First-principles data

According to ωB97M-V//ωB97X-D3(BJ), gaseous SeCl(NH2) (name: amidochloroselenium) has a contribution of chlorine 3p atomic orbitals to the molecular orbital holding the excess electron in the dissociated anion of 67 %, a contribution of selenium 4p atomic orbitals to the molecular orbital holding the excess electron in the dissociated anion of 16 %, a contribution of nitrogen 2p atomic orbitals to the molecular orbital holding the excess electron in the dissociated anion of 16 % and a square root of the mean-square radius of the fragmented anion's excess-electron orbital of 2.3 angstrom.
According to ωB97M-V//ωB97X-D3(BJ), gaseous CH2Cl2 (name: dichloromethane) has a contribution of chlorine 3p atomic orbitals to the molecular orbital holding the excess electron in the dissociated anion of 92 %, a contribution of carbon 2p atomic orbitals to the molecular orbital holding the excess electron in the dissociated anion of 7 % and a square root of the mean-square radius of the fragmented anion's excess-electron orbital of 1.7 angstrom.
According to ωB97M-V//ωB97X-D3(BJ), gaseous CH2ClCH2Cl (name: 1,2-dichloroethane) has a contribution of chlorine 3p atomic orbitals to the molecular orbital holding the excess electron in the dissociated anion of 68 %, a contribution of carbon 2p atomic orbitals to the molecular orbital holding the excess electron in the dissociated anion of 29 % and a square root of the mean-square radius of the fragmented anion's excess-electron orbital of 2.1 angstrom.
According to ωB97M-V//ωB97X-D3(BJ), gaseous SnCl4(OH2) (name: aquatetrachlorotin) has a contribution of chlorine 3p atomic orbitals to the molecular orbital holding the excess electron in the dissociated anion of 49 %, a contribution of tin 5s atomic orbitals to the molecular orbital holding the excess electron in the dissociated anion of 35 %, a contribution of tin 5p atomic orbitals to the molecular orbital holding the excess electron in the dissociated anion of 12 % and a square root of the mean-square radius of the fragmented anion's excess-electron orbital of 2.3 angstrom.
At the ωB97M-V//ωB97X-D3(BJ) level, gaseous SnCl4(thf) (name: tetrachloro(tetrahydrofuran)tin) shows a contribution of chlorine 3p atomic orbitals to the molecular orbital holding the excess electron in the dissociated anion of 49 %, a contribution of tin 5s atomic orbitals to the molecular orbital holding the excess electron in the dissociated anion of 34 %, a contribution of tin 5p atomic orbitals to the molecular orbital holding the excess electron in the dissociated anion of 12 % and a square root of the mean-square radius of the fragmented anion's excess-electron orbital of 2.3 angstrom.
At the ωB97M-V//ωB97X-D3(BJ) level, gaseous GeCl4(py) (name: tetrachloro(pyridine)germanium) shows a contribution of chlorine 3p atomic orbitals to the molecular orbital holding the excess electron in the dissociated anion of 54 %, a contribution of germanium 4s atomic orbitals to the molecular orbital holding the excess electron in the dissociated anion of 31 %, a contribution of germanium 4p atomic orbitals to the molecular orbital holding the excess electron in the dissociated anion of 11 % and a square root of the mean-square radius of the fragmented anion's excess-electron orbital of 2.2 angstrom.